First-principles data

wurtzite AlN with Sc on 8.33% of the cation sites, stress-free, one quasi-random Al44Sc4N48 cell, single domain
functional: DFT-r2SCAN
piezoelectric tensor component e33: 1.69 C/m²
piezoelectric tensor component e31: -0.62 C/m²
piezoelectric tensor component e15: -0.28 C/m²
thin-film piezoelectric stress constant e31,f (clamped): -1.21 C/m²

polar orthorhombic (Pca21) HfO2 with N on 3.12% of the anion sites and compensating vacancies on 1.56% of the O sites, (111) film at -2% biaxial strain, Hf32O61N2 cell, single domain, axis 1 the long one and 3 along the polarization as counted from fluorite
functional: DFT-PBEsol
remark: not checked against measurements
piezoelectric tensor component e33: -1.34 C/m²
piezoelectric tensor component e31: -1.01 C/m²
piezoelectric tensor component e32: -1.33 C/m²
piezoelectric tensor component e15: -0.08 C/m²
piezoelectric tensor component e24: 0.72 C/m²

polar orthorhombic (Pca21) HfO2 with Cd on 9.38% of the cation sites and compensating vacancies on 4.69% of the O sites, stress-free, one quasi-random Hf29Cd3O61 cell, single domain, axis 1 the long one and 3 along the polarization as counted from fluorite
functional: DFT-HSE06
remark: not checked against measurements
piezoelectric tensor component e33: -0.85 C/m²
piezoelectric tensor component e31: -0.56 C/m²
piezoelectric tensor component e32: -1.17 C/m²
piezoelectric tensor component e15: 0.26 C/m²
piezoelectric tensor component e24: 0.57 C/m²

polar orthorhombic (Pca21) HfO₂ with La on 6.25% of the cation sites and compensating vacancies on 1.56% of the O sites, coherently strained (001) film, -1% biaxial, disorder represented by one Hf₃₀La₂O₆₃ quasirandom cell, single ferroelectric domain, 1-axis long, 3-axis parallel to the fluorite-referenced polarization
functional: DFT-PBEsol
remark: not checked against measurements
piezoelectric tensor component e33: -1.14 C/m²
piezoelectric tensor component e31: -1.18 C/m²
piezoelectric tensor component e32: -1.42 C/m²
piezoelectric tensor component e15: -0.15 C/m²
piezoelectric tensor component e24: 0.69 C/m²

wurtzite GaN with 50% Sc on the cation sublattice, (0001) film, biaxial strain ε = +2%, one Ga₂₄Sc₂₄N₄₈ quasirandom cell, no domain walls
functional: DFT-r2SCAN
remark: not checked against measurements
piezoelectric tensor component e33: 3.53 C/m²
piezoelectric tensor component e31: -0.57 C/m²
piezoelectric tensor component e15: -0.08 C/m²
thin-film piezoelectric stress constant e31,f (clamped): -4.03 C/m²

wurtzite GaN with 8.33% Y on the cation sublattice, (0001) film, biaxial strain ε = +1%, one Ga₄₄Y₄N₄₈ quasirandom cell, no domain walls
functional: DFT-r2SCAN
remark: not checked against measurements
piezoelectric tensor component e33: 1.21 C/m²
piezoelectric tensor component e31: -0.39 C/m²
piezoelectric tensor component e15: -0.23 C/m²
thin-film piezoelectric stress constant e31,f (clamped): -0.78 C/m²

wurtzite GaN with 16.7% Sc on the cation sublattice, (0001) film, biaxial strain ε = 0%, one Ga₄₀Sc₈N₄₈ quasirandom cell, no domain walls
functional: DFT-PBEsol
remark: not checked against measurements
piezoelectric tensor component e33: 1.16 C/m²
piezoelectric tensor component e31: -0.48 C/m²
piezoelectric tensor component e15: -0.28 C/m²
thin-film piezoelectric stress constant e31,f (clamped): -0.92 C/m²

polar orthorhombic (Pca21) Hf₀.₅Zr₀.₅O₂ with Ga on 12.5% of the cation sites and compensating vacancies on 3.12% of the O sites, coherently strained (001) film, -2% biaxial, disorder represented by one Hf₁₄Zr₁₄Ga₄O₆₂ quasirandom cell, single ferroelectric domain, 1-axis long, 3-axis parallel to the fluorite-referenced polarization
functional: DFT (LDA)
remark: not checked against measurements
piezoelectric tensor component e33: -1.42 C/m²
piezoelectric tensor component e31: -0.83 C/m²
piezoelectric tensor component e32: -2.48 C/m²
piezoelectric tensor component e15: -0.08 C/m²
piezoelectric tensor component e24: 0.92 C/m²